Calculated properties

Calculations on CHCHCHCHCHCH2CHC(ads) → CHCHCHCHCHCHCHC(ads) + H(ads) on Al-terminated θ-phase CuAl2(001) with harmonic transition-state theory on r²SCAN+rVV10//rev-vdW-DF2 (remark: the same calculation in rev-vdW-DF2 missed its lab check on barriers) yield a log10 kf(200 °C) in s⁻¹ of 3.5, a log10 kf(300 °C) in s⁻¹ of 5.3, a log10 kf(400 °C) in s⁻¹ of 6.6 and a log10 of the backward rate constant in site⁻¹ s⁻¹ at 300 °C and unit coverages of 7.1.
With rev-vdW-DF2, we obtain for As substituting for one Rh atom in the outermost plane of stepped Rh(211) a Δz of As from the topmost clean-surface atoms (positive outward) of -0.04 Å, an As displacement from the ideal lattice site of 0.04 Å, a d_min(As–Rh) of 2.58 Å, a Bader effective charge of As of 0.07 e and a maximum host-atom displacement Δr_max of 0.04 Å.
With LAK, we obtain for CdHf2 [I4/mmm] (r2SCAN lattice parameters and atomic positions) a Sharvin conductance per unit area through the (001) plane of 0.322 ×10¹⁵ S/m², a Sharvin conductance per unit area through the (100) plane of 0.364 ×10¹⁵ S/m², a Sharvin conductance per unit area through the (110) plane of 0.407 ×10¹⁵ S/m², a Sharvin conductance per unit area through the (101) plane of 0.366 ×10¹⁵ S/m² and a Sharvin conductance per unit area through the (111) plane of 0.407 ×10¹⁵ S/m².
Calculations on rhodium monosilicide(111) [Pnma] (outer planes as cut: Rh/Rh/Si/Rh at depths of 0.0/0.2/1.1/1.2 Å, axes: 5.6 × 3.1 × 6.4 Å) with optB88-vdW//rev-vdW-DF2 (remark: not checked against measurements) yield an E_vac − EF of 4.73 eV.
With r²SCAN+rVV10//rev-vdW-DF2, we obtain for MoCl5 adsorbed on Si-terminated Mo3Si(110) precovered with 5.2 I per nm² (1.35 nm² cell) (remark: the same calculation in rev-vdW-DF2 missed its lab check on clean surfaces; an adsorbed state may be short-lived) an adsorption energy, with more negative values meaning stronger binding of -2.04 eV.
With r²SCAN, we obtain for Mn segregant at the Ti-terminated Cu(111)/TiN(111) coincidence interface (A = 0.66 nm² per solute, coincidence lattice of 4:3 surface meshes, azimuthal rotation 30°, TiN strained by -2.4% and -2.4%) (remark: this method missed its lab check; an idealized interface, with no sites tried inside the TiN; the conductor would break within itself first) a solute-induced change in the work of separation per solute atom in the Rice-Wang model, solute on the TiN side after fracture (negative = embrittling) of 0.36 eV and a W_sep(segregated) − W_sep(clean) per unit area, solute on the TiN fracture surface of 0.09 J/m².
Calculations on O_i near the SiO2/Si3N4 interface (depth of 2.4 Å in amorphous Si3N4 from interface 1, 2 Si neighbor(s) in charge state 0, 2 Si neighbor(s) in charge state -2) with HSE (remark: one site in one model; this method missed its lab check) yield an isotropic N-14 hyperfine coupling constant of the atom with the largest spin density, charge state -1 of 26.5 MHz.
With CCSD(T)//ωB97X-D3(BJ), we obtain for the capture of a free electron by vapor-phase ZnH(OH) with dissociation to ZnH⁻ + OH (remark: not checked against measurements) an Eth (thermochemical, 0 K) of 3.64 eV.
With harmonic transition-state theory on r²SCAN+rVV10//rev-vdW-DF2, we obtain for the reaction Al(acac)(CH3)2* → Al(CH3)2* + acac* on Mo(321) (acac: acetylacetonate) (remark: the same calculation in rev-vdW-DF2 missed its lab check on barriers; the barrier may be far too high, as the path may not begin at the reactant's lowest pose) a log10 kf(200 °C) in s⁻¹ of 2.9, a log10 kf(300 °C) in s⁻¹ of 4.8, a log10 kf(400 °C) in s⁻¹ of 6.1, a log10 of the backward rate constant in site⁻¹ s⁻¹ at 300 °C and unit coverages of 3.5 and a log10 of the fraction of gas-phase collisions with the surface that lead to reaction at 300 °C of 0.0.
With PBE0-D3(BJ)/SMD//B3LYP-D4, we obtain for the Si–H bond-breaking reaction of the model silicon cluster SiH(SiH3)2-H with HF2⁻ in water (3 added explicit waters, c(etchant) = 1 mol/L, along the associative path) (remark: this method missed its lab check) an overall free-energy barrier ΔG‡ (25 °C, largest climb from the reactants or any earlier minimum) of 77.2 kJ mol⁻¹ and a log10 k (Eyring, per bond, k in s⁻¹, 25 °C, 1 M etchant) of -0.7.
Calculations on gaseous CH2CCH2 with PBE0-D3(BJ) yield a μ of 0.00 D, a highest occupied molecular orbital (HOMO) level of -7.74 eV, a computed energy gap between the HOMO and LUMO of 7.66 eV, a zero-point energy, E_ZPE of 144.9 kJ mol⁻¹ and a standard molar entropy S°_m(298 K) of 242 J/(mol K).
With r²SCAN + Boltzmann transport with electron-phonon scattering, we obtain for CrB-type scandium monosilicide (unit cell chosen so that c < a < b) (remark: this method missed its lab check) a phonon-limited electrical resistivity along a at 295 K of 46.8 μΩ-cm, a phonon-limited electrical resistivity along b at 295 K of 29.6 μΩ-cm, a c-axis phonon-limited resistivity at 295 K of 8.73 μΩ-cm, an electron-phonon resistivity ρe-ph at 295 K (inverse of the orientationally averaged conductivity) of 17.7 μΩ-cm and an electron mean free path λ at 295 K, from the ρλ product and the phonon-limited resistivity of 8.97 nm.